1. BaMn₂PAs(1 0 0) surface (I4mm), slab thickness = 5.7 Å: PBEsol electronic DOS in a window of about ±0.2 eV centered on the Fermi energy 0.683 states/eV per atom, DOS spin polarization near E_F -29.71 %, largest single-site spin moment (m_max) 2.785 μ_B
2. Ta-Mo compound Ta₇Mo (C2/m), Nb_Ta defect (next to 8 Ta), substituted fraction x = 1/28: MACE-MPA-0 (machine-learned potential) ΔE_sub 0.01 eV
3. Sc₆SiS₅ (C2/m): PET-OMAD-S (machine-learned potential) bulk elastic modulus 99 GPa
4. magnesium molybdenum silicide MgMo₂Si₂ (P4/mbm): r2SCAN electronic DOS in a window of about ±0.4 eV centered on the Fermi energy 0.188 states/eV per atom